Simulation summary

Q: What does r²SCAN+U give for Ag2Fe2ZrO5 in C2/m?
A: The E_form is -1.90 eV atom⁻¹.

Q: What does r²SCAN give for Ga2HfO5 in Pbam?
A: The D_calc is 7.97 g/cm³, the energy above the convex hull of competing phases is 139 meV atom⁻¹ and the cohesive energy Ec is 5.87 eV atom⁻¹.